{"formula": "Ag2Cl6KTl", "sg": "R3", "xc": "r2SCAN + SOC", "bandgap (r2SCAN, SOC included) [eV]": 0.98}
{"formula": "RhScZn4", "sg": "F-43m", "xc": "r2SCAN + SOC", "bandgap (r2SCAN, SOC included) [eV]": 0.47}
{"formula": "C9H8N4", "sg": "P2_1", "xc": "r2SCAN + SOC", "bandgap (r2SCAN, SOC included) [eV]": 2.18}
{"formula": "C16H12N2S", "sg": "P-1", "xc": "r2SCAN + SOC", "bandgap (r2SCAN, SOC included) [eV]": 3.06}
{"formula": "Al4CaO8Sr", "sg": "Imm2", "xc": "r2SCAN + SOC", "bandgap (r2SCAN, SOC included) [eV]": 5.04}
{"formula": "SnF2", "sg": "C2/m", "xc": "r2SCAN + SOC", "bandgap (r2SCAN, SOC included) [eV]": 3.53}
{"formula": "C14H10Br2Cu2N4", "sg": "C2/c", "xc": "r2SCAN + SOC", "bandgap (r2SCAN, SOC included) [eV]": 0.76}
{"formula": "AlLu3O6", "sg": "Cmc2_1", "xc": "r2SCAN + SOC", "bandgap (r2SCAN, SOC included) [eV]": 4.59}